Q: What does r2SCAN give for Hf substituting for Sc (site 1 of 2) in Sc2GaAlO6 (R3) (1 in 8) (remark: doubtful: the moment doesn't fit the electron count, so bands are partly filled on this k-mesh)?
A: The calculated widest gap in the density of states around EF is 4.741 eV and the calculated energy gap between occupied and unoccupied states is 0.000 eV.

Task: estimate the PBE result for BaSrTi2O6 (Fm-3m).
Answer: frequency of the highest optical mode at Γ in the computed cell 749.8 cm⁻¹

Q: What does PBE0@PBE give for a sheet of InGaSe2 (P3m1) (1 layer) (remark: doubtful)?
A: The E_vac − E_CBM is 3.63 eV.

Q: What does PBE give for a neutral N interstitial in TiWAl6 (C2/m) (24-atom cell)?
A: The electronic density of states near the Fermi level (within about 0.4 eV) is 0.359 states/eV per atom.

Task: estimate the r²SCAN+D3(BJ) result for a nanosheet of ordered W0.5Mo0.5Te2 (Cm) (1-layer).
Answer: energy of cleavage 0.43 J m-2

Task: estimate the r²SCAN+rVV10 result for the (111) surface of CuAl3 (Pm-3m) (4.5 Å film) (remark: doubtful: it includes the strain energy of another functional's geometry).
Answer: γ_surf 1.05 J m-2

Task: estimate the AM05 result for a neutral Al-on-In antisite (site 1 of 2) in In2GaAl2N5 (R3m) (30-atom cell).
Answer: calculated widest gap in the density of states around EF 0.846 eV and calculated energy gap between occupied and unoccupied states 0.846 eV

Task: estimate the PET-MAD-S 1.6 (machine-learned potential) result for the (11-20) surface of SnSiGe2 (R3m) (4.1 Å film, hydrogen-capped).
Answer: γ (relative to bulk and molecular H2) 0.346 J m-2

Task: estimate the LAK result for Zr3C2N (Immm) (remark: doubtful: it includes the strain energy of another functional's geometry).
Answer: ΔE_mix vs. Fm-3m ZrN and Fm-3m ZrC -67.57 meV per atom

Task: estimate the PBE0@PBE result for a nanosheet of Bi2Te3 (R-3m) (1-layer).
Answer: valence band maximum below the vacuum level 5.97 eV
Measurements on Bi2Te3 (R-3m) find an ionisation energy of 5.3 eV (photoemission threshold).

Task: estimate the r2SCAN result for the PtGe2(010) surface (Pnnm) (thickness t = 15.5 Å).
Answer: electronic density of states near the Fermi level (within about 0.2 eV) 0.407 states/eV per atom

Q: What does PBEsol give for Sn_{Sc} in Sc2O3 (R-3c) (Sn doping level: 25%) (remark: doubtful)?
A: The unit-cell parameter c is 14.14 angstrom.